Computed values

hexagonal manganese bismuth [No. 194], biaxially strained by +2.4% in the (0001) plane, cell otherwise fixed by AM05 -> computed bandgap energy 0.00 eV [measured: unstrained MnBi (low-temperature phase, NiAs type, P63/mmc): band gap 0 eV (metallic, no gap)]
trigonal HfZrSn3S5Se5 [No. 156] by HSE06 -> computed bandgap energy 1.11 eV
SiO2 [P6222], -3% biaxial strain in the (10-10) plane by PBE -> computed bandgap energy 6.32 eV [measured: unstrained SiO2 (amorphous, fused silica): band gap 9.0 eV (298 K)]
orthorhombic In2ClBr [No. 38] by HSE06@PBE -> computed bandgap energy 1.07 eV
monoclinic W2Mo2S7Se [No. 6], -1% [010] uniaxial strain by HSE06@PBE -> computed bandgap energy 1.27 eV
trigonal Al6As2PSb3 [No. 157] by PBE -> computed bandgap energy 0.26 eV
WMoCuAl5 [P4/mmm], -1.6% biaxial strain in the (001) plane by PBE -> computed bandgap energy 0.00 eV
stannite Cu2CdSiTe4 [I-42m], at 2 GPa by LDA -> computed bandgap energy 0.39 eV
tetragonal PbGeO2 [No. 129] by HSE06 -> computed bandgap energy 1.84 eV
orthorhombic MgZnCu [No. 74] by PW91 -> computed bandgap energy 0.00 eV
orthorhombic ScRe2SiC [No. 63] by rSCAN -> computed bandgap energy 0.00 eV
tetragonal Ba2InSbO6 [No. 123] by HSEsol (remark: doubtful: the step to a band edge, which was taken from another method's bands, may not hold here) -> computed bandgap energy 1.07 eV